Calculated properties

We ran r2SCAN molecular dynamics on one impact of a neutral 25 eV He atom on bare W(100) (incident along the normal, on a line that passes 0.35 Å from W 1.5 Å below the top and 1.87 Å from W 3.1 Å below the top, slab at 0 K, depths below the host's highest atom, negative above it) (remark: one trajectory, not a mean) and found that its r(projectile–nearest atom) at t = 11.1 fs is 1.03 Å, its r(projectile–nearest atom) at t = 13.3 fs is 1.44 Å, its r(projectile–nearest atom) at t = 18.5 fs is 1.46 Å, its r(projectile–nearest atom) at t = 22.6 fs is 2.48 Å, its r(projectile–nearest atom) at t = 26.5 fs is 3.03 Å and its r(projectile–nearest atom) at t = 30.5 fs is 3.96 Å.
When one impact of a neutral 25 eV He atom on dimerized Si(100) (2×1) with a single H chemisorbed on every dimer atom (incident along the normal, on a line that passes 1.92 Å from Si 1.2 Å below the top and 0.14 Å from Si 2.5 Å below the top, slab at 0 K, depths below the host's highest atom, negative above it) is calculated with r2SCAN molecular dynamics (remark: the pseudopotentials make the closest collision's repulsion too low; one trajectory, not a mean), the r(projectile–nearest atom) at t = 12.1 fs is 0.92 Å, the r(projectile–nearest atom) at t = 13.1 fs is 0.81 Å, the r(projectile–nearest atom) at t = 18.8 fs is 2.08 Å, the r(projectile–nearest atom) at t = 23.6 fs is 2.17 Å, the r(projectile–nearest atom) at t = 30.8 fs is 2.08 Å and the r(projectile–nearest atom) at t = 35.6 fs is 2.90 Å.